Computed values

| compound | system | theory | remark | result |
|---|---|---|---|---|
| amorphous Si3N4 surface with 4.3 F atoms and 4.3 NH groups per nm² | reaction aniline → NHPh* + H* (by N-H scission, opening one of the surface's Si-N bonds), lateral cell area: 1.16 nm² | r2SCAN+rVV10 | one patch of a glass that a learned potential made; the slab has a lower form | dTS(H–N) of the bond formed in the reaction 2.11 Å; dTS(N–Si) of the bond formed in the reaction 1.94 Å; N–H separation at the saddle point for the bond that breaks 1.02 Å; N–Si separation at the saddle point for the bond that breaks 2.44 Å; lower bound on the imaginary frequency of the transition state 111 cm-1; ZPE contribution to the energy of the transition state measured from the separated reactants 0.07 eV |
| α-cristobalite SiO2(101) surface with a single-silanol density of 4.9 nm⁻² | reaction O-SiH2(NHtBu)* + H → O-SiH2* + tBuNH2 (ligand's removal by a hydrogen atom; following O-H* + SiH2(NHtBu)2 → O-SiH2(NHtBu)* + tBuNH2; the grafted Si is bonded to one O of the surface), 1.63 nm² slab cell | r2SCAN+rVV10 | the saddle covers only part of the step | transition-state interatomic distance of the H–N bond made in the reaction 1.30 Å; R(Si-N) in the transition-state geometry, bond broken 1.79 Å; lower bound on the imaginary frequency of the transition state 706 cm-1 |